{"formula": "Co2FeGeO6", "sg": "R3", "xc": "hybrid DFT (HSE06)", "calculated direct gap E_g^dir [eV]": 3.07}
{"formula": "ordered In₀.₅Ga₀.₅S", "sg": "I4/mcm", "xc": "DFT (r2SCAN)", "calculated direct gap E_g^dir [eV]": 0.29}
{"formula": "C₈H₇IO", "sg": "Cc", "xc": "r²SCAN+rVV10", "calculated direct gap E_g^dir [eV]": 3.05, "calculated energy gap including spin-orbit interaction [eV]": 2.88}
{"formula": "K₄Cu₃(HAsO₄)₂(AsO₄)₂", "sg": "P2₁/c", "xc": "hybrid DFT (HSE06)", "calculated direct gap E_g^dir [eV]": 4.20}
{"formula": "K₂LiOCl", "sg": "P4/mmm", "xc": "DFT (r2SCAN)", "calculated direct gap E_g^dir [eV]": 3.09}
{"formula": "C₇H₆NNaO₃S₂", "sg": "P2₁2₁2₁", "xc": "hybrid DFT (HSE06)", "calculated direct gap E_g^dir [eV]": 3.55, "calculated energy gap including spin-orbit interaction [eV]": 3.50}
{"formula": "C₃H₁₄N₂O₁₁S₂U", "sg": "P1̄", "xc": "hybrid DFT (HSE06)", "calculated direct gap E_g^dir [eV]": 4.45, "calculated energy gap including spin-orbit interaction [eV]": 4.18, "calculated smallest direct gap including spin–orbit coupling (SOC) [eV]": 4.18}
{"formula": "NaTl₂AsO₄", "sg": "P2₁/m", "xc": "DFT (r2SCAN)", "calculated direct gap E_g^dir [eV]": 3.30, "calculated energy gap including spin-orbit interaction [eV]": 3.06}
{"formula": "Fr₄RuO₄", "sg": "I4/m", "xc": "hybrid DFT (HSE06)", "calculated direct gap E_g^dir [eV]": 2.10}
{"formula": "RbNaThCl6", "sg": "P-31c", "xc": "hybrid DFT (HSE06)", "calculated direct gap E_g^dir [eV]": 6.83, "calculated energy gap including spin-orbit interaction [eV]": 6.73, "calculated smallest direct gap including spin–orbit coupling (SOC) [eV]": 6.73}
{"formula": "Rb₂PbGeI₆", "sg": "Fm3̄m", "xc": "r²SCAN+rVV10", "calculated direct gap E_g^dir [eV]": 0.98, "calculated energy gap including spin-orbit interaction [eV]": 0.18}
{"formula": "PaTeClO₆", "sg": "Imma", "xc": "DFT (r2SCAN)", "calculated direct gap E_g^dir [eV]": 2.36, "calculated energy gap including spin-orbit interaction [eV]": 2.41}